Computed values

TaC (space group Fm3̄m, No. 225), rhenium interstitial migration; r²SCAN; rhenium Bader net charge in the minimum-energy state 0.37 e; magnetic moment of Re in the lowest-energy state 0 μB; relaxation volume Ω_rel of the lowest-energy state 27.0 Å3; minimum Re-C distance in the ground state 1.97 Å; minimum Re-Ta distance in the ground state 2.25 Å
interstitial Re in amorphous Ir₄₅Ta₅₅, relaxed from the largest voids, mean over sites; r²SCAN (remark: a learned potential made the glass); Bader charge of Re at the transition state of the easiest hop -0.57 e; Bader atomic volume of Re at the saddle point of the lowest-barrier jump 17.9 Å3; m_Re at the transition state (TS) of the lowest-barrier hop 0 μB; d_min(Re–X), X = any atom, at the lowest-energy-barrier saddle point 2.49 Å
Re_Ti in a-Ti₄₇N₃₃O₂₀, mean over sites; r²SCAN (remark: a learned potential made the glass); atoms-in-molecules (AIM) charge on Re 1.02 e; Bader region volume of the Re atom 14.2 Å3; magnetic moment of the rhenium atom, m(Re) 0 μB; nearest-neighbor distance of Re 2.03 Å
HfC (space group Fm-3m), Re migration by the interstitial mechanism; r²SCAN; Bader charge on Re at the saddle point 0.59 e; transition-state rhenium magnetic moment 0 μB; defect relaxation volume in the saddle-point configuration 27.0 Å3; minimum Re-C distance at the transition state 1.92 Å; minimum Re-Hf distance at the transition state 2.23 Å